Computed values

## Li2SnSeS2 [Cmc21]
HSE06+D3 results
calculated minimum direct band gap: 3.28 eV
mass density: 3.49 g/cm^3
energy relative to the most stable decomposition products: 33 meV/atom

## Ba6SnNb4O18 [R-3m, rhombohedral]
DFT (r2SCAN) results
formation enthalpy: -3.09 eV atom⁻¹

## Y2Ir5P2 [R-3m, rhombohedral]
DFT (r2SCAN) results
mean atomic volume: 16.6 Å³ per atom

## CuGeO3 [P21/c, monoclinic]
r2SCAN+U results
remark: without scattering by spins
lattice thermal conductivity along the a axis at room temperature from the Boltzmann transport equation with r2SCAN+U: 10.53 W/m-K
lattice thermal conductivity along the b axis at room temperature (BTE, r2SCAN+U): 10.53 W/m-K
c-axis lattice thermal conductivity at room temperature from the Boltzmann transport equation with r2SCAN+U: 13.55 W/m-K
largest eigenvalue of κ_lat (r2SCAN+U, phonon BTE, T = 300 K): 14.69 W/m-K
average κL at room temperature without isotope scattering (r2SCAN+U, phonon BTE): 11.85 W/m-K

## CrZrSbO6 [P42nm]
r2SCAN+U results
remark: without LO-TO splitting
highest optical phonon frequency at Γ: 793 cm-1

## Fe3Pd4 [I4/mmm, tetragonal]
phonons alone in PBEsol, with the spins held in order, at 300 K results
electron-phonon resistivity ρe-ph at room temperature: 2.82 μΩ cm
phonon-limited electron MFP at room temperature: 60.7 nm

## C40 CrSi2 [P6222]
time-dependent r2SCAN results
energy of the dominant peak in the electron energy-loss spectrum from time-dependent DFT: 21.9 eV

## CaZnBi2 [I4/mmm, tetragonal], (101) face
DFT (r2SCAN) results
surface energy γ: 0.42 J/m²

## BeRh2O4 [Pnma, orthorhombic], (111) face
DFT (r2SCAN) results
remark: may be polar
surface energy γ: 2.01 J/m²

## Bi2SiO5 [Cmc21], gap: HSE06, wavelength: 248, thickness: 500
r2SCAN with independent particles and HSE06's gap results
spread of the absorption onset energy E_onset between polarisations: 1.00 eV
α(248 nm): 3.11 per μm
theoretical maximum solar cell efficiency for a film 500 nm thick: 0.0 %
ion-clamped dielectric constant within the independent-particle approximation (IPA): 4.45
Abbe value: 28.6

## ScGaO3 [Pnma, orthorhombic], temperature: 300
Boltzmann equation in r2SCAN results
directionally averaged lattice contribution to the thermal conductivity at room temperature (DFT, r2SCAN): 4.99 W/m-K
r2SCAN BTE phonon thermal conductivity κph in the direction of poorest heat conduction at room temperature: 4.70 W/m-K
r2SCAN Boltzmann-transport lattice thermal conductivity anisotropy (highest/lowest direction) at room temperature: 1.17
r2SCAN Boltzmann-equation mean phonon linewidth relative to frequency at room temperature: 3.16 %
ratio of coherence conductivity κc to total lattice thermal conductivity κL at room temperature (BTE with the r2SCAN functional): 17.02 %

## half-Heusler HfPtSn
hybrid DFT (HSE06) results
density of states effective mass of holes calculated with the HSE06 hybrid functional: 1.33 m0
Nv*K* for holes (HSE06): 2.5
HSE06 hole effective mass along the lightest direction: 0.72 m0
largest principal hole effective mass (HSE06): 0.72 m0
smallest HSE06 direct gap between the top two valence bands near the band edge: 0.00 eV
assured HSE06 complexity factor for holes: 2.5

## ScIrAl [Pnma, orthorhombic], without spin polarization
DFT (r2SCAN) results
mean atomic volume: 17.0 Å³ per atom

## YZrNi2P2 [P63/mmc, hexagonal]
DFT (r2SCAN) results
bulk modulus K: 155 GPa

## LiClO4 [Cmcm, orthorhombic], (100) face
r2SCAN+rVV10 results
surface energy γ: 0.36 J/m²

## Sc3MgAu4 [R-3m, rhombohedral], (0001) face
r2SCAN+rVV10 results
electron work function: 3.94 eV

## ZrSn2 [Fddd, orthorhombic]
Ziman's formula (on r2SCAN's electron-phonon coupling, with PBEsol's spin-orbit correction) results
r2SCAN phonon-limited temperature coefficient of resistivity α at room temperature with any correction for spin-orbit coupling: 0.354 % per K

## ScNiSn [Pnma, orthorhombic]
DFT (r2SCAN) results
mass density: 6.84 g/cm^3
energy relative to the most stable decomposition products: -2 meV/atom
cohesion energy: 4.63 eV atom⁻¹
DOS at the Fermi level: 0.45 per eV per atom

## BaMnS2 [Pnma]
r2SCAN+rVV10 results
magnetic moment per atom: 0.00 μ_B/atom

## Sc5SiSe4 [I4/m, tetragonal]
DFT (r2SCAN) results
phonon-limited resistivity at room temperature along the most conductive direction (r2SCAN, with any spin-orbit correction): 20.81 μΩ cm

## SrP [P-62m, hexagonal], temperature: 300, mass of: P, mass: 74.9
Boltzmann equation in r2SCAN, with P's mass set to 74.9 results
r2SCAN Boltzmann-transport lattice thermal conductivity κ_lat at room temperature, averaged over x, y and z, with the mass of one element artificially changed: 4.19 W/m-K
largest eigenvalue of κ_lat (r2SCAN, phonon BTE, T = 300 K, one element's mass altered): 4.24 W/m-K
r2SCAN BTE phonon thermal conductivity κph in the direction of poorest heat conduction at room temperature, with one element assigned a different mass: 4.09 W/m-K
lattice thermal conductivity anisotropy κ_max/κ_min at room temperature with one element's mass changed (BTE, r2SCAN): 1.04
mean phonon thermal conductivity of the isotopically pure crystal at room temperature from the Boltzmann transport equation in r2SCAN, with the mass of one element altered: 4.21 W/m-K
mean phonon Γ/ω at room temperature (r2SCAN BTE, atomic mass of one species altered): 1.15 %

## TlZnAsO4 [P21]
DFT (r2SCAN) results
r2SCAN high-frequency relative permittivity: 3.54

## BiNiSe [P213, cubic]
r2SCAN+rVV10 results
bulk modulus K: 95 GPa

## TiVGaC [P63mc, hexagonal]
DFT (r2SCAN) results
mass density: 5.96 g/cm^3
energy relative to the most stable decomposition products: -1 meV/atom
cohesion energy: 5.67 eV atom⁻¹
DOS at the Fermi level: 0.37 per eV per atom

## Ho7S8 [Fm-3m, cubic]
DFT (r2SCAN) results
clean-limit coherence length (r2SCAN): 2495 nm
clean-limit London penetration depth (r2SCAN): 50 nm
electron–phonon coupling constant times mean square phonon energy in r2SCAN: 145 meV²
ωln: 14.0 meV

## TaNbReB4 [Imm2, orthorhombic]
DFT (r2SCAN) results
remark: the magnetic order is undecided
magnetic moment per atom: 0.03 μ_B/atom

## MgFeCo [Imma, orthorhombic], (011) face
DFT (r2SCAN) results
surface energy γ: 1.76 J/m²

## Ba2CuScO4 [P4/mmm, tetragonal], gap: HSE06, wavelength: 589, thickness: 500
an independent-particle absorption spectrum (r2SCAN, shifted to HSE06's gap) results
calculated optical absorption edge minus bandgap: 0.13 eV
index of refraction n for 589 nm light: 2.10
optical birefringence at 589 nm: 0.016

## AgAlSeS [I212121, orthorhombic]
hybrid DFT (HSE06) results
formation enthalpy: -0.83 eV atom⁻¹

## ScRhSi2 [Pnma]
Meep, on r2SCAN results
WGP ER (λ = 365 nm): 34.8 dB
wire-grid transmission for the passed polarisation at 365 nm: 65 %

## MnIrSi [Pnma, orthorhombic], (101) face
DFT (r2SCAN) results
electron work function: 4.33 eV

## PtGaO4 [I41md, tetragonal]
DFT (r2SCAN) results
mass density: 8.71 g/cm^3
energy relative to the most stable decomposition products: 34 meV/atom
cohesion energy: 4.43 eV atom⁻¹
DOS at the Fermi level: 0.14 per eV per atom